cubic SrBa2SeO6 in Fm-3m, Sr-site vacancy (VSr)
functional: r²SCAN with HSE06 band edges
N_unpaired (q = +2): 2
N_unpaired (q = +1): 1
N_unpaired (q = 0): 0.00
N_unpaired (q = -2): 0.00